DFT results

When In on Ga's site next to Li on Ga's site in wurtzite GaN in P63mc (charge 0, spin 1, about C1 symmetry, nucleus: Ga with 4 N at 1.93 to 1.95 Å, 3.32 Å from the atom with the most spin) is calculated with DD-PBE0 on HSE06 geometries, the quadrupole coupling eQVzz/h of ⁶⁹Ga is 12.5 MHz and the net spin on the atom (in its Voronoi cell) is -0.004 electrons.

We ran r2SCAN on HSE06 geometries on a Ca dopant on a Ga site paired with a N dopant on an O site in monoclinic gallium(III) oxide (charge +3, spin 1/2, on the O site with 3 Ga at a mean 1.91 Å and the Ga site with 6 O at a mean 2.00 Å, about C1 symmetry, nucleus: Ga with 5 O at 1.84 to 2.15 Å, 2.72 Å from the atom with the most spin) and found that its quadrupole coupling eQVzz/h of ⁶⁹Ga is 35.8 MHz and its net spin on the atom (in its Voronoi cell) is 0.005 electrons.